Task: estimate the r2SCAN+rVV10 result for the (010) Mg2Ba3Sb4 surface [C2/m] (outermost layer Mg2Ba3Sb4, subsurface Mg2Ba3Sb4).
Answer: specific surface energy 0.8 J/m^2

Q: What does r2SCAN meta-GGA give for the (100) ZnMgLaCa surface [P4mm] (outermost layer a half layer of MgZn, subsurface CaLa)?
A: The specific surface energy is 0.8 J/m^2.

Task: estimate the r2SCAN+rVV10 result for the (101) BiAsSe surface [Pnma] (outermost layer Se, subsurface Bi).
Answer: specific surface energy 0.4 J/m^2

Task: estimate the r2SCAN+rVV10 result for the (100) Cd2MgSe2S surface [Cmc21] (outermost layer CdSe, subsurface MgS).
Answer: specific surface energy 0.5 J/m^2

Q: What does r2SCAN+rVV10 give for the (110) surface of InAlBi2 [I-42d] (ending in Bi over InAl)?
A: The specific surface energy is 0.5 J/m^2.

Q: What does r2SCAN+U give for the (001) NiCaP2O7 surface [P-1] (outermost layer 2 O, subsurface O)?
A: The specific surface energy is 0.5 J/m^2.

Q: What does r2SCAN meta-GGA give for the (11-20) delafossite AlAgO2 surface [R-3m] (outermost layer AlAgO2, subsurface AlAgO2)?
A: The specific surface energy is 1.4 J/m^2.

Task: estimate the r2SCAN meta-GGA result for the (100) Li2Na2B2O5 surface [Cmcm] (outermost layer Li2Na2B2O5, subsurface Li2Na2B2O5).
Answer: specific surface energy 0.7 J/m^2